Compound	Space group	Case	Functional	Remark	Result
SiC	P6_3mc, hexagonal	one Hf atom replacing one Si atom at the (4,2)-type single Shockley SF on (0001), 6H stacking, Zhdanov indices ordered towards the Si face, total charge 0 e	r2SCAN	not checked against measurements	segregation energy (on the site nearest the fault plane, negative if bound) 0.182 eV; segregation energy (on the lowest site near the fault, negative if bound) -0.010 eV
Mo	Im-3m, cubic	Mo-site Os at the energy barrier top for 1/2[1-11] shear on (110)	RPBE on r2SCAN geometries	not checked against measurements	segregation energy (on the site nearest the fault plane, negative if bound) -0.430 eV
AlNi	Pm-3m, cubic	Ge substituting for Ni at the (112) antiphase boundary, one half-crystal displaced by 1/2[11-1] relative to the other	r2SCAN	not checked against measurements; may be too low, as whole planes slid	segregation energy (on the site nearest the fault plane, negative if bound) -1.080 eV
AlN	P6_3mc, hexagonal	O substituting for N at the I2 intrinsic stacking fault on (0001), charge state +1	r2SCAN	not checked against measurements	segregation energy (on the site nearest the fault plane, negative if bound, from the side of the polar fault on which the guest's energy is lower) 0.225 eV; segregation energy (on the lowest site near the fault, negative if bound, from the side of the polar fault on which the guest's energy is lower) 0.021 eV
ZnO	P6_3mc, hexagonal	N substituting for O at the I1 intrinsic stacking fault on (0001), charge state -1	PBEsol on r2SCAN geometries	not checked against measurements	segregation energy (on the site nearest the fault plane, negative if bound, from the side of the polar fault on which the guest's energy is lower) -0.011 eV
GaP	F-43m	Ge on P's site at the antiphase boundary on (110), after sliding sideways from the ideal structure, charge -1	r2SCAN (VASP)	not checked against measurements; the reference site may not be converged	segregation energy (on the site nearest the fault plane, negative if bound) -0.399 eV
GaSb	F-43m	Y on Ga's site at the coherent twin boundary on (111), a rotation twin, charge 0	r2SCAN	not checked against measurements	segregation energy (on the site nearest the fault plane, negative if bound) -0.083 eV; segregation energy (on the lowest site near the fault, negative if bound) -0.104 eV; change in the fault energy per 1% of sites (estimated for a dilute random solution) -1.4 mJ/m²
WSi2	I4/mmm, tetragonal	Ni substituting for W at the (110) stacking fault, one half-crystal displaced by 1/4[1-11] relative to the other	r2SCAN	not checked against measurements	segregation energy (on the site nearest the fault plane, negative if bound) 0.401 eV; segregation energy (on the lowest site near the fault, negative if bound) -0.384 eV
Cu	Fm-3m	Pt on Cu's site at the coherent twin boundary on (111)	PBEsol on r2SCAN geometries	not checked against measurements	segregation energy (on the site nearest the fault plane, negative if bound) 0.000 eV; segregation energy (on the lowest site near the fault, negative if bound) -0.005 eV
one molybdenum atom substituting for nickel in the uppermost plane of the nickel-terminated (100) face of delta-Ni2Si	-	lattice constants ordered b < a < c	BEEF-vdW on rescaled rev-vdW-DF2 geometries	the same calculation in rev-vdW-DF2 missed its lab check on pure metals	segregation energy (from the like site 4.4 Å deep, negative if this site is favored) 0.70 eV
I in place of one Si atom 2.6 Å below the Si-terminated MnP-type RhSi(011) surface	-	axes b < a < c	BEEF-vdW on rescaled rev-vdW-DF2 geometries	the same calculation in rev-vdW-DF2 missed its lab check on pure metals; reference state: a whole plane shifted sideways, so it may depend on the slab's size	segregation energy (from the like site 4.2 Å deep, negative if this site is favored) 0.44 eV
Ge	Fd-3m, cubic	Ga_Ge at the (111) intrinsic stacking fault, net charge 0, dopant plus its carrier, as at high doping levels	HSE06 on r2SCAN geometries (VASP)	not checked against measurements; the cell has little or no gap	segregation energy (on the site nearest the fault plane, negative if bound) -0.046 eV
CdTe	F-43m, cubic	N_Te at the (111) intrinsic stacking fault, charge state -1	HSE06 on r2SCAN geometries	not checked against measurements	segregation energy (on the site nearest the fault plane, negative if bound, from the side of the polar fault on which the guest's energy is lower) 0.024 eV; segregation energy (on the lowest site near the fault, negative if bound, from the side of the polar fault on which the guest's energy is lower) 0.013 eV
ScAl3	Pm-3m, cubic	Si substituting for Sc at the (111) antiphase boundary, one half-crystal displaced by 1/2[1-10] relative to the other	PBEsol on rescaled r2SCAN geometries (VASP)	not checked against measurements; the reference site may not be converged	segregation energy (on the site nearest the fault plane, negative if bound) -0.936 eV
Ru	P6_3/mmc, hexagonal	Ge replacing Ru at the coherent twin interface with (10-12) twin plane	RPBE on r2SCAN geometries	not checked against measurements; the reference site may not be converged	segregation energy (on the tighter site in the fault plane, negative if bound) -0.733 eV
Al	Fm-3m, cubic	Al-site In at the energy barrier top for 1/6[11-2] shear on (111)	PBEsol on r2SCAN geometries	not checked against measurements	segregation energy (on the site nearest the fault plane, negative if bound) -0.097 eV